Calculations on AgCu2I4 [No. 111] (-1.2% equibiaxial strain in (001)) with DFT-PBEsol (remark: doubtful: the average over energy may be far from the value at the Fermi level itself, and can even change the other way) yield a density of states within about 0.2 eV of the Fermi level of 0.698 states/eV per atom.

Calculations on GeMg2N4Sn [No. 31] with DFT-PBEsol (remark: without LO-TO splitting) yield a highest zone-center phonon frequency of 710 cm-1.

Calculations on Ga4Lu2Mn3Ni [No. 21] with PBEsol+DMFT (remark: not the ground state) yield a largest lasting moment of a d shell in the paramagnet of 2.776 μB and a largest instantaneous moment of a d shell of 3.143 μB.

With DFT-r2SCAN, we obtain for Bi2CaF10Sr [No. 5] a density of 6.268 g/cm³, a mean distance to the nearest neighbour of 2.359 Å, a lattice constant a of 4.312 Å, a lattice constant b of 15.81 Å, a lattice constant c of 5.725 Å and a β of the conventional cell of 92.78 °.

Calculations on VW [No. 221] with DFT-PBEsol yield a phonon-limited resistivity at 300 K of 6.3 μΩ cm.

Calculations on InGaPAs [P3m1] with PET-OMAD-S (machine-learned potential) yield a lowest optical phonon at the zone centre (negative if imaginary) of 32.33 cm⁻¹.

Calculations on C2GaNb4P [No. 187] with DFT-PBEsol yield a lowest optical phonon at the zone centre (negative if imaginary) of 106.8 cm⁻¹, a resistivity from phonons at 300 K (in the basal plane) of 17.74 μΩ cm, a resistivity from phonons at 300 K (along c) of 64.50 μΩ cm, an electron-phonon coupling constant λ of 0.410 and an electrons' mean free path at 300 K of 6.546 nm.

With DFT-HSE06, we obtain for Cu4LaY [No. 216] a theoretical band gap of 0.00 eV.

With optB88-vdW, we obtain for Mo2N4TiZr [No. 47] a density of states within about 0.2 eV of the Fermi level of 0.609 states/eV per atom.

With DFT-PBEsol, we obtain for Au2BaGaGe [No. 119] an elastic constant C33 of 97.87 GPa, an elastic constant C44 of 34.37 GPa, a Drude plasma energy (mean over directions) of 5.064 eV, a Drude plasma energy (in the basal plane) of 5.782 eV, a Drude plasma energy (along c) of 3.175 eV and a resistivity times mean free path, ρλ (mean over directions) of 14.04 10⁻¹⁶ Ω m².

With DFT-PBEsol, we obtain for Cd3Mg2SSe4 [No. 160] (+0.75% equibiaxial strain in (0001)) a volume of 26.8 Å³/atom.

With optB88-vdW, we obtain for K2Cd2SSe2 [C2/m] (remark: doubtful) a hole mass (harmonic mean over directions) of 1.239 m_e.